Within GGA-PBEsol, interstitial H at the coincidence interface of B20 CoSi(001) with TiN(001) (interfacial solute density of one atom per 0.77 nm², 4:9 surface cells in coincidence at 0°, TiN side strained by -2.4% and -2.4%) (remark: not checked against measurements; an idealized interface, with no sites tried inside the TiN; the interface was relaxed in a higher electronic state) is found to have an energy of the solute at its most stable segregation site minus that at an interstitial site in bulk CoSi of -0.65 eV.